Compound  Symmetry  System  Functional  Remark  Result
InGaZnO<sub>4</sub> (IGZO)  R3m  substitutional N on the O site (next to 3 In and 1 Zn), doped with 25% nitrogen  PBE+D4  -  calculated electronic gap between occupied and empty levels 0.000 eV
2H-molybdenum disulphide  -  substitutional P on the S site, doped with 25% phosphorus  LDA  -  calculated electronic gap between occupied and empty levels 0.000 eV
GeSi<sub>3</sub>  P-3m1  substitutional Ga on the Ge site, 1/8 substitution  GFN1-xTB (tight binding)  -  calculated electronic gap between occupied and empty levels 0.000 eV
In<sub>4</sub>GaAs<sub>5</sub>  Cm  substitutional Hg on the In site (site 4 of 4), 1/12 substitution  PBEsol  -  calculated electronic gap between occupied and empty levels 0.000 eV
WMoTe<sub>4</sub>  P-6m2  substitutional Bi on the Te site (next to 3 Mo), doped with 25% bismuth  rev-vdW-DF2  -  calculated electronic gap between occupied and empty levels 0.000 eV
Sn<sub>2</sub>Si<sub>3</sub>Ge<sub>5</sub>  Cm  neutral missing Ge atom (site 2 of 3), 30-atom supercell  r2SCAN  -  calculated electronic gap between occupied and empty levels 0.000 eV
W<sub>4</sub>S<sub>7</sub>Te  P3m1  substitutional Bi on the W site (site 2 of 4), doped with 8.33% bismuth  PBE+D3(BJ)  -  calculated electronic gap between occupied and empty levels 0.000 eV
cubic perovskite STO  -  substitutional La on the Sr site, doped with 25% lanthanum  r²SCANh  -  calculated electronic gap between occupied and empty levels 0.000 eV
Bi3Sb  R3m  under +1.5% of biaxial strain in the (0001) plane  PBE  -  calculated electronic gap between occupied and empty levels 0.000 eV
CdHgSe<sub>2</sub>  P-4m2  neutral antisite Hg on the Cd sublattice, 32-atom supercell  PBEsol  -  calculated electronic gap between occupied and empty levels 0.000 eV
In<sub>4</sub>Al<sub>2</sub>P<sub>3</sub>Sb<sub>3</sub>  P3m1  -  LDA  -  calculated electronic gap between occupied and empty levels 0.000 eV
SiGe<sub>15</sub>  P3m1  substitutional Bi on the Ge site (site 2 of 15), doped with 2.22% bismuth  PBE+rVV10L  -  calculated electronic gap between occupied and empty levels 0.000 eV
InGa<sub>2</sub>As<sub>3</sub>  Cm  (10-10) biaxial strain ε = +0.8% (a {211} plane of the underlying cubic structure)  revPBE+D3(BJ)  doubtful: the k-points may have missed a band edge, or a crossing of bands  calculated electronic gap between occupied and empty levels 0.020 eV
Sc<sub>4</sub>YAlN<sub>6</sub>  C2  substitutional C on the N site (site 1 of 3), doped with 4.17% carbon  PBE  -  calculated electronic gap between occupied and empty levels 0.000 eV
InGa<sub>2</sub>AlSb<sub>4</sub>  R3m  neutral Al self-interstitial, 32-atom supercell  PBEsol  -  calculated electronic gap between occupied and empty levels 0.000 eV
Ge<sub>5</sub>Si<sub>5</sub>C<sub>2</sub>  Pm  substitutional Sb on the Ge site (site 2 of 5), 1/20 substitution  r2SCAN  -  calculated electronic gap between occupied and empty levels 0.000 eV
In3Ga2PAs4  Cm  -  SCAN  -  calculated electronic gap between occupied and empty levels 0.000 eV
rock-salt ScN  Fm-3m  -  optB88-vdW  -  calculated electronic gap between occupied and empty levels 0.019 eV
SnSi<sub>3</sub>Ge<sub>4</sub>  Pmm2  substitutional As on the Ge site (next to 2 Si and 2 Sn), 1/16 substitution  PBE  -  calculated electronic gap between occupied and empty levels 0.000 eV
Bi5SbSeTe5  P3m1  neutral Bi vacancy (site 1 of 5), 36-atom cell  PBEsol+D3  -  calculated electronic gap between occupied and empty levels 0.000 eV
CaAl2Si2-type BaCd<sub>2</sub>As<sub>2</sub>  P-3m1  -  PBEsol  -  calculated electronic gap between occupied and empty levels 0.090 eV
NiO (nickel(II) oxide)  R-3m  substitutional Fe on the Ni site, 1/14 substitution  HSE06  -  calculated electronic gap between occupied and empty levels 2.752 eV; total magnetization of the cell 2 Bohr magnetons; largest local magnetic moment (spin contribution) 3.580 Bohr magnetons
Ge<sub>2</sub>SiN<sub>4</sub>  Pm  substitutional C on the N site (site 4 of 8), 1/16 substitution  HSE06@PBE  -  calculated electronic gap between occupied and empty levels 1.898 eV; total magnetization of the cell 1 Bohr magnetons; largest local magnetic moment (spin contribution) 0.227 Bohr magnetons
SiGe  Pmm2  neutral missing Si atom (site 3 of 4), 24-atom supercell  LDA  -  calculated electronic gap between occupied and empty levels 0.000 eV